silicon(IV) oxide (SiO2) in P4_12_12, (001) cleavage, α-cristobalite structure, cut between atomic planes 0.79 Å apart, with O outermost on both sides by DFT-r2SCAN (remark: not checked against measurements) -> rigid work of separation (both faces together, unrelaxed) 6.08 J/m², peak traction (in rigid separation) 49.2 GPa, opening at the peak traction 0.45 Å, rigid work of separation per broken bond 4.69 eV